First-principles data

platinum ditelluride, two-dimensional crystal / MS2 / ionization potential 4.79 eV